First-principles data

Crystal	Case	Functional	Remark	Energy difference ΔE w.r.t. the monoclinic (m) film [meV per formula unit]
tetragonal P42/nmc Hf0.5Zr0.5O2 with Si substituting 6.25% of the cations	in-plane lattice fixed to the polar phase's (001) plane at +1% biaxial strain, most stable orientation of this phase, one Hf15Zr15Si2O64 special quasirandom structure	LDA	the same calculation in r2SCAN+rVV10 missed its lab check; the tetragonal cell is distorted, and is tetragonal only on average	17.1
Si-doped polar orthorhombic ZrO2 (Pca2₁) with Si on 6.25% of cation sites	in-plane lattice fixed to the polar phase's (001) plane at +2% biaxial strain, most stable orientation of this phase, one Zr30Si2O64 special quasirandom structure	LDA	not checked against measurements; the best-oriented polar phase is strongly distorted	57.3
tetragonal P42/nmc ZrO2 with Ge substituting 6.25% of the cations	in-plane lattice fixed to the polar phase's (001) plane at +3% biaxial strain, most stable orientation of this phase, one Zr30Ge2O64 special quasirandom structure	r2SCAN+rVV10	this method missed its lab check; the tetragonal cell is distorted, and is tetragonal only on average	36.5
tetragonal (P42/nmc) HfO2 with Si on 6.25% of the cation sites	clamped to the polar phase's (001) plane at +2% biaxial strain, in its own lowest orientation, one quasi-random Hf30Si2O64 cell	LDA	the same calculation in r2SCAN+rVV10 missed its lab check; the tetragonal cell is distorted, and is tetragonal only on average	48.6
Al-doped polar orthorhombic HfO2 (Pca2₁) with Al on 6.25% of cation sites and charge-compensating vacancies on 1.56% of O sites	in-plane lattice fixed to the polar phase's (111) plane at +3% biaxial strain, most stable orientation of this phase, one Hf30Al2O63 special quasirandom structure	PBEsol	not checked against measurements; the best-oriented polar phase is strongly distorted	46.7
polar orthorhombic (Pca21) ZrO2 with Al on 6.25% of the cation sites and compensating vacancies on 1.56% of the O sites	clamped to the polar phase's (001) plane at +3% biaxial strain, in its own lowest orientation, one quasi-random Zr30Al2O63 cell	PBEsol	not checked against measurements	82.7